## aqueous half-reaction [RuOF4(H2O)] + 2 e⁻ ⇌ [RuF4(OH)2]²⁻
PBE0-D3(BJ)/SMD//B3LYP-D4 with no outer waters and a literature proton hydration energy results
remark: the same calculation in ωB97M-V/SMD missed its lab check; the method's mean absolute error on like measurements is 0.38 V
E⁰ vs. standard hydrogen electrode: 1.61 V

## 4H-SiC (P6$_{3}$mc), substitutional Mo impurity at the C site, 4H phase, hexagonal carbon site, charge state 0, Mo displaced on relaxation as in a vacancy-interstitial pair
DFT (PBEsol) results
remark: from a small supercell, whose images affect the defect strongly
distance r(Mo–Si) to the nearest Si (counting atoms neighbouring Mo or its initial position): 2.20 Å
Mo–Si bond-stretching force constant (closest Si atom among the neighbours of Mo and of its original site): 19.9 eV/Å²
Mo–Si distance for the 2nd to 3rd nearest Si atoms among the neighbors of Mo and of its initial site: 2.23 Å
k$_{stretch}$(Mo–Si) for the 2nd–3rd nearest Si neighbouring Mo or its starting site: 16.1 eV/Å²
d(Mo–C) for the 2 closest C neighboring Mo or its starting site: 2.33 Å
Mo–C stretching force constant for the 2 nearest C atoms among the neighbors of Mo and of its initial site: 6.7 eV/Å²

## m-HfO$_{2}$, substitutional Ni impurity at the Hf site, charge +2, spin 1, about C1 symmetry, nucleus: Ni with 6 O at 1.84 to 2.01 Å, part of the defect, 1.94 Å from the atom with the most spin
DD-PBE0 on HSE06 geometries results
remark: transition-metal guests' couplings missed their lab check; a lower, rearranged state exists; the orbital term is left out, and may be large
dipolar hyperfine parameter T for ⁶¹Ni (A$_{∥}$ = A$_{iso}$ + 2T): 0.76 MHz

## wurtzite AlN with B on 8.33% of the cation sites and Gd on 8.33% of the cation sites, stress-free, one quasi-random Al40B4Gd4N48 cell, single domain
r2SCAN meta-GGA results
remark: not checked against measurements
piezoelectric modulus e$_{33}$: 1.64 C/m²
piezoelectric modulus e$_{31}$: -0.43 C/m²
piezoelectric modulus e$_{15}$: -0.31 C/m²
substrate-clamped piezoelectric coefficient (e$_{31}$,f): -1.03 C/m²

## diamond (C), substitutional Cl, charge +1, spin 1, about C2v symmetry, nucleus: C with 4 C at 1.52 to 1.55 Å, 2.26 Å from the atom with the most spin, mean of 2 alike
r2SCAN on HSE06 geometries results
integrated spin magnetization in the atom's Voronoi volume: 0.023 electrons

## the gas-phase dissociative electron attachment e⁻ + GaCl2(NHtBu) → GaCl2 + NHtBu⁻
r2SCAN-D4//ωB97X-D3(BJ) results
remark: not checked against measurements
thermochemical reaction threshold ΔE(0 K): 2.58 eV

## the reaction Co(iPr-amd)2* → Co(CH3CH(CH3)NC(CH3)NC(CH3)CH3)(iPr-amd)* + H* on Co/Si-terminated CoSi(100), iPr-amd: N,N'-diisopropylacetamidinate
harmonic transition-state theory on optB88-vdW//rev-vdW-DF2 results
remark: the same calculation in rev-vdW-DF2 missed its lab check on barriers; close to its periodic image, so may depend on the cell's size
log10 of the forward rate constant in s⁻¹ at 200 °C: 5.5
log10 of the forward rate constant in s⁻¹ at 300 °C: 6.8
log10 of the forward rate constant in s⁻¹ at 400 °C: 7.7

## CdTe (F$\bar{4}$3m), intrinsic stacking fault (ISF) on (111), ε$_{⊥}$ = +3% (tension positive), energies as enthalpies at the resulting constant normal stress
HSE06 on r2SCAN geometries results
fault-induced potential step ΔV (electron potential energy), crossing towards the cation face: 0.011 eV

## isolated neutral C–Fe diatomic system, lowest-energy state found, with respect to the isolated atoms
scalar-relativistic MP2 results
remark: not checked against measurements; far from CCSD(T), as second order isn't enough
energy relative to the separated atoms at R = 0.9 Å: 23.34 eV
energy relative to the separated atoms at R = 1 Å: 10.33 eV
energy relative to the separated atoms at R = 1.1 Å: 2.863 eV
energy relative to the separated atoms at R = 1.2 Å: -1.482 eV
energy relative to the separated atoms at R = 1.3 Å: -4.440 eV
energy relative to the separated atoms at R = 1.4 Å: -7.746 eV

## ZnInGaO$_{4}$ (R3m), substitutional Mn impurity at the In site
DD-RSH-CAM results
remark: this charge state isn't settled
r$_{min}$(Mn–O), charge state q = +2: 1.89 Å
displacement of Mn from the lattice site in charge state +2: 0.11 Å
r$_{min}$(Mn–O), charge state q = +1: 1.95 Å
displacement of Mn from the lattice site in charge state +1: 0.01 Å
r$_{min}$(Mn–O), charge state q = 0: 1.99 Å
displacement of Mn from the lattice site in charge state 0: 0.01 Å

## Sc-doped wurtzite GaN with Sc on 58.3% of cation sites, stress-free, one Sc$_{28}$Ga$_{20}$N$_{48}$ SQS, homogeneous ferroelectric reversal along the path through the layered-hexagonal nonpolar reference
r2SCAN+rVV10 results
remark: not checked against measurements
ferroelectric switching barrier: 31.7 meV per formula unit
energy of the switched state referenced to the as-built state, dopants staying on the same sites: 2.5 meV per formula unit

## one Sb atom on free-standing graphene with a six-atom hole (one ring) whose 6 rim atoms are replaced by N
r2SCAN+rVV10 results
remark: not checked against measurements; the atom falls into the opening, which then holds it; leaving the opening costs more
activation energy for penetration of the sheet from the site where it lands: 0.00 eV

## amorphous In-Ga-Zn oxide (In:Ga:Zn = 3:1:1), O atom (bonded to 1 In, 1 Ga and 2 Zn; 2.99 Å from the defect) at an O vacancy holding two H (charge 0; as two H on metals; the missing O was bonded to 3 In; nearest metals In at 2.0 Å, In at 2.2 Å, In at 2.5 Å, Zn at 2.6 Å and In at 3.6 Å)
LAK on r2SCAN geometries results
remark: such values missed their lab check; a learned potential made the glass
¹⁷O quadrupolar coupling constant C_Q: -3.18 MHz

## CH$_{3}$NHCH$_{2}$CH* → CH$_{3}$NHCH$_{2}$C* + H* on Ni(111)
rev-vdW-DF2 results
transition-state C–H bond length for the bond being broken: 1.74 Å
ν$_{imag}$ of the transition state (magnitude, slab frozen): 662 1/cm
Bader charge on the adsorbate in the transition state (net): -0.32 e
zero-point energy contribution to the forward activation barrier: -0.11 eV

## TiSi$_{2}$ (Strukturbericht C54), (011) twin boundary, Mg on Ti site, areal solute density 1/1.13 nm⁻², indices referred to a cell with a < b < c
RPBE results
remark: not checked against measurements
solute binding energy at the most stable site relative to a substitutional site in bulk TiSi$_{2}$, negative if bound: -0.64 eV

## reaction Al(CH3)(Cp)* → Al(CH3)* + (Cp)* on Al/Rh-terminated RhAl(110)
harmonic transition-state theory on r2SCAN+rVV10//rev-vdW-DF2 results
remark: the same calculation in rev-vdW-DF2 missed its lab check on barriers
log10 of the forward rate constant in s⁻¹ at 200 °C: 9.7
log10 of the forward rate constant in s⁻¹ at 300 °C: 10.3
log10 of the forward rate constant in s⁻¹ at 400 °C: 10.8
log10 of the reverse reaction rate per site in s⁻¹ at unit coverages and 300 °C: 9.7

## a shorted capacitor of wurtzite Al0.67Sc0.33N (0001) between N-ended TiN(111) electrodes, 8 cation planes thick, ordered alloy with zigzag chains of the rarer cation, rock-salt TiN strained to fit the film, abrupt single-domain model, planes counted from the interface that the polarization points away from
r2SCAN+rVV10 results
remark: not checked against measurements; the electrode is strained by up to 5.6%
g(E$_{F}$) for cation layer 7: 0.0013 per eV per cation
g(E$_{F}$) for cation layer 8: 0.0041 per eV per cation

## a-GaZnO (Ga:Zn = 1:2), Zn atom (neighbours O at 1.84, 1.85 and 1.94 Å; nearest metal Zn at 2.74 Å; 2.49 Å from the defect) at an O vacancy (charge +1; the missing O was bonded to 1 Ga and 2 Zn; nearest metals Zn at 1.7 Å, Ga at 1.9 Å, Zn at 2.5 Å, Zn at 3.4 Å and Zn at 3.4 Å)
LAK on r2SCAN geometries results
remark: a learned potential made the glass; this form is never the stable one in HSE06
s-like net spin within the atom's PAW radius: -0.002 electrons
p-projected spin density integrated over the atomic PAW sphere: -0.001 electrons
local d spin magnetization in the PAW sphere: 0.005 electrons

## antipolar orthorhombic (Pbca) ZrO2 with Sr on 3.12% of the cation sites and compensating vacancies on 1.56% of the O sites, clamped to the polar phase's (111) plane at -3% biaxial strain, in its own lowest orientation, one quasi-random Zr31SrO63 cell
DFT-LDA results
remark: not checked against measurements
ΔE relative to the polar Pca2_1 film: -25.0 meV per formula unit

## t-Hf$_{0.5}$Zr$_{0.5}$O$_{2}$:Mg (P42/nmc) with 3.12% Mg on the cation sublattice and 1.56% charge-compensating V_O on the O sublattice, -2% biaxial strain relative to the polar phase's (001) plane, lowest-energy orientation for this phase, one Zr$_{16}$Hf$_{15}$MgO$_{63}$ SQS cell
r2SCAN+rVV10 results
mean q$_{B}$(Mg): 1.77 e
mean q$_{B}$(Hf): 2.73 e
mean q$_{B}$(Zr): 2.69 e
mean q$_{B}$(O): -1.36 e

## Si dangling bond backed by two C and one N near the nitrided SiO$_{2}$/4H-SiC(11$\bar{2}$0) interface, 0.6 Å into the 4H-SiC from interface 1, total charge 0, reaction: Si• + HF → Si-F + H
r2SCAN + transition-state theory with a kT/h prefactor results
remark: one path at one site in one model; not checked against measurements
log10 of the ZPE-corrected forward rate constant in s⁻¹ at 125 °C: 6.0
log10 of the ZPE-corrected forward rate constant in s⁻¹ at 400 °C: 9.0

## initially clean Cu(111) with 9.1 F atoms added per nm², recoil ejection of CuF from the surface, kick along the outward normal to the group CuF as a whole with ligands that it shared with its neighbours, which has 9 Cu-Cu, 1 Cu-F and 2 F-Cu bonds to the surface and whose Cu lies 1.33 Å below the highest atom, 0.66 nm² cell at 0 K
r2SCAN meta-GGA results
mean length of its Cu-Cu bonds to the surface (before the kick): 2.55 Å
Cu–F distance (bond to the surface, before recoil): 2.12 Å
mean length of its F-Cu bonds to the surface (before the kick): 2.00 Å
Cu-F bond length within the group (before the kick): 2.12 Å
pre-recoil total Bader charge of the fragment: -0.30 e
initial Bader charge of the Cu recoil atom: 0.37 e

## amorphous In-Ga-Zn oxide (In:Ga:Zn = 1:3:2), O atom (bonded to 3 Ga; 3.22 Å from the defect) at interstitial H (charge -1; as H on metal; nearest metals In at 1.8 Å, Zn at 2.0 Å, In at 2.8 Å, Ga at 2.9 Å and Zn at 3.2 Å)
r2SCAN meta-GGA results
remark: such values missed their lab check; a learned potential made the glass; usually not the lowest form at this charge
¹⁷O quadrupolar coupling constant C_Q: 5.41 MHz
quadrupolar asymmetry: 0.12

## gas-phase ligand exchange via proton transfer NbCl$_{5}$ + HN(CH$_{3}$)$_{2}$ → Nb(N(CH$_{3}$)$_{2}$)Cl$_{4}$ + HCl
r2SCAN-D4//ωB97X-D3(BJ) results
remark: the same calculation in ωB97M-V missed its lab check on activation energies
298 K activation enthalpy for the singlet channel measured from the separated-reactant asymptote: 25.6 kJ/mol